{"compound": "hafnium at an interstitial site near the junction of monoclinic-phase HfO2(001) and amorphous SiO2", "system": "within amorphous SiO2, 1.1 Å off interface 2, attached to 5 O in charge state q = +4, to 6 O in charge state q = -2", "method": "TASK", "remark": "one site in one model; a metastable level in HSE06; includes a wider rearrangement of the stack; the defect moves or rebonds away from this site; not converged with the cell's size; the same calculation in HSE06 missed its lab check", "transition level above valence band of monoclinic HfO2 (+4/+3) [eV]": 4.28}